First-principles data

Q: What does rev-vdW-DF2 give for the reaction HCOOH* → CHOH* + O* on Ru(10-15) precovered with 1.8 (EtCp) per nm² (1.69 nm² cell)?
A: The length of the breaking O-C bond in the transition state is 1.93 angstrom, the rigid-slab imaginary frequency at the first-order saddle point, given as a positive number is 269 cm-1, the net Bader charge on the adsorbate in the activated complex is -0.75 e and the ZPE correction to the forward barrier is -0.06 eV.